Calculated properties

r2SCAN+U predicts that MnSbO4 (I41md) has an E_f of -1.82 eV per atom.
r²SCAN predicts that Rb2NaTlF6 (Fm-3m) has an E_f of -2.67 eV per atom.
r2SCAN+rVV10 predicts that Ca3LaTe4 (Cmmm) has an E_f of -1.87 eV per atom.
r²SCAN gives YSc2 (R-3m) an E_f of 0.06 eV per atom.
r2SCAN+rVV10 predicts that RbPbPS4 (Pnma) has an E_f of -0.83 eV per atom.
r2SCAN+rVV10 gives La6BiSb3Te2 (C2/m) an E_f of -1.63 eV per atom.
r²SCAN gives VMnFe4Si2 (R-3m) an E_f of -0.28 eV per atom.
r2SCAN+rVV10 predicts that KCaSbCl6 (P312) has an E_f of -1.92 eV per atom.
r2SCAN+rVV10 predicts that Cs3Hg2Cl7 (I4/mmm) has an E_f of -1.65 eV per atom.
r²SCAN predicts that ZrTa2Ga (Cmcm) has an E_f of -0.32 eV per atom.
r²SCAN predicts that La2ScPt4Sn3 (P-4m2) has an E_f of -1.05 eV per atom.
r²SCAN predicts that Ba3PtO6 (C2/m) has an E_f of -2.02 eV per atom.
r²SCAN gives Sr2GaAsN (P21/m) an E_f of -0.91 eV per atom.
r2SCAN+rVV10 gives RbAg2SbSe4 (I-42m) an E_f of -0.43 eV per atom.
r2SCAN+rVV10 predicts that Ca6In2NSe (Fm-3m) has an E_f of -0.97 eV per atom.
r²SCAN gives TiCu4ZnGa2 (P4/mmm) an E_f of -0.17 eV per atom.
r²SCAN predicts that Sr2PdGa5 (Cmcm) has an E_f of -0.55 eV per atom.
r²SCAN gives La4InGe (C2/c) an E_f of -0.56 eV per atom.
r2SCAN+rVV10 predicts that AgBi2SbS6 (R3) has an E_f of -0.26 eV per atom.
r2SCAN+U gives Mg2FeTa2O8 (C2/c) an E_f of -2.93 eV per atom.
r2SCAN+rVV10 predicts that TaHS (P-3m1) has an E_f of -0.76 eV per atom.
r2SCAN+U+rVV10 predicts that HgCoBr4 (P-42c) has an E_f of -0.56 eV per atom.
r²SCAN predicts that Ti13Sn3 (Amm2) has an E_f of -0.23 eV per atom.
r²SCAN gives MgAg3Zn8 (P3m1) an E_f of -0.07 eV per atom.